r²SCAN predicts that 8H-SiC (temperature: 300, carriers: holes, doping: 19) has a relative contribution of polar optical phonons to hole scattering in the pure crystal at 300 K of 38 %, a polar optical phonon scattering rate of holes in the pure crystal at 300 K of 1.6 per ps, a valence-band deformation potential of 4.2 eV, a high-frequency dielectric constant used as input to AMSET of 6.6, an ε_s (AMSET input) of 9.9 and a ħω_po of 121 meV.